Computed values

- O at the Σ19 (116) symmetric tilt grain boundary about [1-10] in bcc W, one solute atom per 0.62 nm²: r²SCAN (remark: this method missed its lab check) segregation energy from an interstitial site in bulk W (negative if bound) (most stable site) -3.62 eV